Simulation summary

At the r2SCAN+D3(BJ) level, BiAlSb2Te6 [R3m] (+0.8% biaxial strain in the (0001) plane) shows an atomic volume of 32.0 Å³/atom. According to DFT-PBE, CdHfSb2 [P3m1] has an atomic volume of 30.4 Å³/atom. According to PET-OMat-S (machine-learned potential), tetragonal La$_2$NiTiO$_6$ [P4/mmm, No. 123] (at p = 6 GPa) has an atomic volume of 11.8 Å³/atom. At the DFT-PBE level, monoclinic Fe$_6$BP [C2, No. 5] shows an atomic volume of 10.5 Å³/atom. According to DFT-PBEsol, monoclinic YSc$_2$Al$_3$N$_6$ [C2/m, No. 12] (-1% (001) biaxial strain) has an atomic volume of 10.3 Å³/atom. At the DFT (LDA) level, trigonal ordered In$_{0.5}$Ga$_{0.5}$Sb [P3m1, No. 156] shows an atomic volume of 30.3 Å³/atom. According to MACE-MPA-0+D3(BJ) (machine-learned potential), rhombohedral Mg$_2$TiGeO$_6$ [R3, No. 146] (+1.2% (0001) biaxial strain) has an atomic volume of 10.3 Å³/atom. At the RPBE level, cubic ordered InSb$_{0.75}$As$_{0.25}$ [P-43m, No. 215] shows an atomic volume of 36.2 Å³/atom. According to DFT-r2SCAN, InGaAlP3 [Cm] has an atomic volume of 22.0 Å³/atom. At the DFT-PBE level, rhombohedral Na$_2$TiWO$_6$ [R3, No. 146] (-0.5% axial strain in the [11-20] direction) shows an atomic volume of 11.6 Å³/atom. At the PET-OMat-S (machine-learned potential) level, tetragonal K$_4$Cd$_2$CS$_2$ [P4/mmm, No. 123] (at p = 0.5 GPa) shows an atomic volume of 27.4 Å³/atom. At the DFT-r2SCAN level, K2ZrWO6 [P4/mmm] shows an atomic volume of 13.3 Å³/atom.